Computed values

Formula, Space group, System, Method, Remark, Ionization energy [eV]
GdVO4, I41/amd, "(100) surface, 10.8 Å film", DFT-PBEsol, -, 7.24
AgBO2, C2/c, "(001) surface, 11.4 Å film", TASK, -, 6.28
hafnium platinum sulfide Hf3PtS8, -, "neutral sulfur vacancy (site 1 of 4) in a sheet, 36-atom simulation cell", DFT-r2SCAN, -, 6.26
ordered Mg0.25Zn0.75Se0.75Te0.25, #156, "(11-20) face, film thickness 8.2 Å", DFT-r2SCAN, -, 5.82
yttrium aluminum oxide YAl3O6, #15, "(100) face, film thickness 9.6 Å", DFT (LDA), -, 5.29
As2O3, -, "neutral oxygen vacancy (site 2 of 3) in a sheet, 20-atom simulation cell", DFT-r2SCAN, -, 5.45
InGeS3, #162, "2D sheet, N = 4 layers", DFT (LDA), -, 6.25
Pb2ZnO2Cl2, #12, "2D sheet, number of layers: 1", vdW-DF-cx, -, 5.76
Ga2Ge2O7, #14, "(010) face, film thickness 9.7 Å", DFT-HSE06, -, 8.94
MgYCuP2, P3m1, "(11-20) surface, 8.0 Å film", r²SCAN+D3(BJ), -, 3.92
zirconium tin oxide ZrSnO4, #15, "(010) face, film thickness 10.6 Å", HISS, -, 9.55
magnesium copper phosphide MgCuP, #186, "(11-20) face, film thickness 5.9 Å", DFT (LDA), "doubtful: the cells may differ in a second way, such as a distortion that only some of them made, so their differences needn't come from the stated change", 5.08
zirconium tin sulfide ZrSnS4, -, "neutral sulfur on the tin site in a sheet, 36-atom simulation cell", HSE12s, doubtful, 7.31
PbCdBr2I2, #12, "2D sheet, N = 2 layers", DFT (LDA), -, 6.61
HfSn4SSe9, -, 2D sheet, mBEEF, doubtful, 6.41
cesium thorium iodide Cs2ThI6, -, "slab model of the (111) surface, ≈14-Å-thick layer, indices in the ordered crystal's lattice basis", DFT-r2SCAN, -, 6.13